Simulation summary

Within a fit to the RPA's screening (on r2SCAN's bands), AsS2 (space group C2/m) is found to have an inverse screening length of 1.25 Å⁻¹.